Simulation summary

Mo(110)/wz-Al0.67Sc0.33N(0001)/Mo(110) heterostructure under short-circuit conditions, 8 cation planes thick, ordered alloy with zigzag chains of the rarer cation, bcc Mo strained to fit the film, abrupt single-domain model, with 1 N removed and 1 O added for each outermost cation at its top interface, polarized away from the top interface by PBEsol on r2SCAN+rVV10 geometries (remark: not checked against measurements; includes any change in the interface's reconstruction) => energy change from the stoichiometric interface (relative to N2 and O2 at 0 K, uncorrected) -2.16 eV per N replaced